First-principles data

lead thorium fluoride (PbThF₈) (P422)
functional: PET-MAD, harmonic (on a structure that the potential relaxed and DFT didn't)
minimum optical mode frequency at Γ from a machine-learning force field (MLFF, imaginary modes negative): -63 cm^-1
highest Γ-point phonon frequency without LO-TO splitting (machine-learning potential): 588 cm^-1
lowest cell-doubling zone-boundary phonon frequency (MLIP, imaginary modes shown as negative): -33 cm^-1
frequency of the most unstable phonon mode with a machine-learned interatomic potential (negative, or 0 if all modes are stable): -63 cm^-1
highest phonon frequency from a machine-learned interatomic potential: 588 cm^-1

cesium gadolinium oxide (Cs₆Gd₄O₉) (P-3)
functional: a learned potential, harmonic, on a structure that the potential relaxed and DFT didn't
minimum optical mode frequency at Γ from a machine-learning force field (MLFF, imaginary modes negative): 3 cm^-1
highest Γ-point phonon frequency without LO-TO splitting (machine-learning potential): 489 cm^-1
lowest cell-doubling zone-boundary phonon frequency (MLIP, imaginary modes shown as negative): -10 cm^-1
frequency of the most unstable phonon mode with a machine-learned interatomic potential (negative, or 0 if all modes are stable): -10 cm^-1
highest phonon frequency from a machine-learned interatomic potential: 492 cm^-1

cesium barium bismuth fluoride (CsBaBiF₆) (P2₁/m)
functional: PET-MAD, harmonic (on a structure that the potential relaxed and DFT didn't)
minimum optical mode frequency at Γ from a machine-learning force field (MLFF, imaginary modes negative): 38 cm^-1
highest Γ-point phonon frequency without LO-TO splitting (machine-learning potential): 444 cm^-1
lowest cell-doubling zone-boundary phonon frequency (MLIP, imaginary modes shown as negative): 9 cm^-1
frequency of the most unstable phonon mode with a machine-learned interatomic potential (negative, or 0 if all modes are stable): 0 cm^-1
highest phonon frequency from a machine-learned interatomic potential: 457 cm^-1
mean phonon frequency ⟨ω⟩ (MLIP): 176 cm^-1

ordered Cs₀.₅Li₀.₅Br (P4/nmm)
functional: a learned potential, harmonic, on a structure that the potential relaxed and DFT didn't
minimum optical mode frequency at Γ from a machine-learning force field (MLFF, imaginary modes negative): 29 cm^-1
highest Γ-point phonon frequency without LO-TO splitting (machine-learning potential): 363 cm^-1
lowest cell-doubling zone-boundary phonon frequency (MLIP, imaginary modes shown as negative): 14 cm^-1
frequency of the most unstable phonon mode with a machine-learned interatomic potential (negative, or 0 if all modes are stable): 0 cm^-1
highest phonon frequency from a machine-learned interatomic potential: 379 cm^-1
mean phonon frequency ⟨ω⟩ (MLIP): 120 cm^-1

NaAlGe₃O₈ (Cm)
functional: PET-MAD, harmonic (on a structure that the potential relaxed and DFT didn't)
minimum optical mode frequency at Γ from a machine-learning force field (MLFF, imaginary modes negative): 53 cm^-1
highest Γ-point phonon frequency without LO-TO splitting (machine-learning potential): 856 cm^-1
lowest cell-doubling zone-boundary phonon frequency (MLIP, imaginary modes shown as negative): -75 cm^-1
frequency of the most unstable phonon mode with a machine-learned interatomic potential (negative, or 0 if all modes are stable): -75 cm^-1
highest phonon frequency from a machine-learned interatomic potential: 884 cm^-1

barium copper sulfide (BaCu₅S₄) (Cm)
functional: PET-MAD, harmonic (on a structure that the potential relaxed and DFT didn't)
minimum optical mode frequency at Γ from a machine-learning force field (MLFF, imaginary modes negative): 69 cm^-1
highest Γ-point phonon frequency without LO-TO splitting (machine-learning potential): 327 cm^-1
lowest cell-doubling zone-boundary phonon frequency (MLIP, imaginary modes shown as negative): 42 cm^-1
frequency of the most unstable phonon mode with a machine-learned interatomic potential (negative, or 0 if all modes are stable): 0 cm^-1
highest phonon frequency from a machine-learned interatomic potential: 337 cm^-1
mean phonon frequency ⟨ω⟩ (MLIP): 168 cm^-1